According to PBE plus HSE06's difference at one k-point, with HSE06 band edges, the Se–Ga pair in 2 µm thick Si doped to 1.2 × 10¹⁵ cm⁻³ has a first level above the VBM of 0.905 eV and a depth of the last level below the conduction band edge of 0.249 eV. At the VASP (PBE, full mesh) level, Te in 4 µm of silicon, doped to 1e16 cm⁻³ shows a first level above the VBM of 0.518 eV, a depth of the last level below the conduction band edge of 0.352 eV and a log₁₀ of the dark current density J_dark of -17.3 A/cm². According to PBE plus HSE06's difference at one k-point, with HSE06 band edges, the Te–Ga pair in 4 µm thick Si doped to 1 × 10¹⁵ cm⁻³ has a first level above the VBM of 1.00 eV and a depth of the last level below the conduction band edge of 0.154 eV.